| Formula | Space group | Case | Functional | Remark | Energy of substitution [eV] |
|---|---|---|---|---|---|
| ordered Cd0.5Zn0.5O | P-4m2 | magnesium replacing zinc, 1 out of 8 | GGA-PBEsol | - | -2.4 |
| rock-salt PbTe | Fm-3m | antimony replacing tellurium, 1 out of 16 | MACE-MPA-0 (machine-learned potential) | - | 1.3 |
| B2 TiOs | - | platinum replacing osmium, 1 out of 16 | GGA-PBE | doubtful: it includes the strain energy of another functional's geometry | 0.1 |
| Au7 Cs4 Sn2 | R-3m | indium replacing tin, 1 out of 4 | MACE-MPA-0 (machine-learned potential) | - | 0.3 |